Simulation summary

Ag<sub>2</sub>InBO<sub>4</sub> (I-4) | SevenNet-0 (machine-learned potential) (remark: doubtful: the cell is unstable against strain in DFT) | polycrystalline shear modulus in the Voigt-Reuss-Hill approximation 9.89 GPa | Hill-averaged Young's modulus 28.87 GPa | single-crystal elastic constant C11 146.6 GPa | single-crystal elastic constant C12 109.2 GPa | single-crystal elastic constant C13 107.3 GPa | single-crystal elastic constant C33 130.5 GPa
Mg<sub>2</sub>HgZn<sub>3</sub>Te<sub>6</sub> (P3m1) | MACE-MPA-0 (machine-learned potential) | polycrystalline shear modulus in the Voigt-Reuss-Hill approximation 15.86 GPa | Hill-averaged Young's modulus 41.94 GPa | single-crystal elastic constant C11 61.95 GPa | single-crystal elastic constant C12 31.43 GPa | single-crystal elastic constant C13 23.69 GPa | single-crystal elastic constant C33 72.40 GPa
HfAuLi<sub>2</sub> (F-43m) | SevenNet-l3i5 (machine-learned potential) | polycrystalline shear modulus in the Voigt-Reuss-Hill approximation 14.56 GPa | Hill-averaged Young's modulus 41.23 GPa | single-crystal elastic constant C11 97.52 GPa | single-crystal elastic constant C12 74.10 GPa | single-crystal elastic constant C44 16.84 GPa | Poisson's ratio (Voigt–Reuss–Hill average) 0.416
Ru<sub>7</sub>Pt (P-6m2) | PET-OMAD-S (machine-learned potential) | polycrystalline shear modulus in the Voigt-Reuss-Hill approximation 165.0 GPa | Hill-averaged Young's modulus 421.1 GPa | single-crystal elastic constant C11 557.0 GPa | single-crystal elastic constant C12 185.2 GPa | single-crystal elastic constant C13 188.8 GPa | single-crystal elastic constant C33 577.3 GPa
Ba<sub>2</sub>SrS<sub>3</sub> (P-3m1) | PET-MAD-S 1.6+D3(BJ) (machine-learned potential) | polycrystalline shear modulus in the Voigt-Reuss-Hill approximation 29.99 GPa | Hill-averaged Young's modulus 74.72 GPa | single-crystal elastic constant C11 85.84 GPa | single-crystal elastic constant C12 26.29 GPa | single-crystal elastic constant C13 34.24 GPa | single-crystal elastic constant C33 79.91 GPa
CaAlSnH (P3m1) | GGA-PBEsol | polycrystalline shear modulus in the Voigt-Reuss-Hill approximation 30.95 GPa | Hill-averaged Young's modulus 75.96 GPa | single-crystal elastic constant C11 117.7 GPa | single-crystal elastic constant C12 41.61 GPa | single-crystal elastic constant C13 21.94 GPa
Ba<sub>4</sub>Hf<sub>3</sub>O<sub>10</sub> (I4/mmm) | MACE-MPA-0+D3(BJ) (machine-learned potential) | polycrystalline shear modulus in the Voigt-Reuss-Hill approximation 77.70 GPa | Hill-averaged Young's modulus 197.0 GPa | single-crystal elastic constant C11 272.5 GPa | single-crystal elastic constant C12 74.68 GPa | single-crystal elastic constant C13 80.57 GPa | single-crystal elastic constant C33 254.3 GPa
Li<sub>2</sub>Bi<sub>2</sub>O<sub>2</sub>SSe (P4mm) | rVV10 | polycrystalline shear modulus in the Voigt-Reuss-Hill approximation 31.06 GPa | Hill-averaged Young's modulus 80.38 GPa | single-crystal elastic constant C11 130.0 GPa | single-crystal elastic constant C12 52.31 GPa | single-crystal elastic constant C13 38.40 GPa
Ga2AlAs2Sb5 (R3m) | MACE-MPA-0 (machine-learned potential) | polycrystalline shear modulus in the Voigt-Reuss-Hill approximation 8.66 GPa | Hill-averaged Young's modulus 24.13 GPa | single-crystal elastic constant C11 49.38 GPa | single-crystal elastic constant C12 40.40 GPa | single-crystal elastic constant C13 24.75 GPa | single-crystal elastic constant C33 60.14 GPa
BeCu2GeSe4 (I-42m) | PET-OMat-S (machine-learned potential) | polycrystalline shear modulus in the Voigt-Reuss-Hill approximation 31.15 GPa | Hill-averaged Young's modulus 80.31 GPa | single-crystal elastic constant C11 88.49 GPa | single-crystal elastic constant C12 50.05 GPa | single-crystal elastic constant C13 49.79 GPa | single-crystal elastic constant C33 95.60 GPa
Cs<sub>2</sub>Sr<sub>2</sub>BiAs (P4mm) | PET-OMAD-S (machine-learned potential) | polycrystalline shear modulus in the Voigt-Reuss-Hill approximation 6.74 GPa | Hill-averaged Young's modulus 17.71 GPa | single-crystal elastic constant C11 30.43 GPa | single-crystal elastic constant C12 4.75 GPa | single-crystal elastic constant C13 11.66 GPa | single-crystal elastic constant C33 26.08 GPa
NiAl3 (Pmmm) | PET-OMAD-S (machine-learned potential) | polycrystalline shear modulus in the Voigt-Reuss-Hill approximation 45.38 GPa | Hill-averaged Young's modulus 120.5 GPa | Poisson's ratio (Voigt–Reuss–Hill average) 0.327 | v<sub>L</sub> (polycrystal) 6.478 km s⁻¹ | v<sub>t</sub> (polycrystal) 3.282 km s⁻¹ | Debye temperature (elastic) 457.1 K; vs measured: NiAl3 (Pnma): Young's modulus 138 GPa (single crystal, whisker, along its axis, median)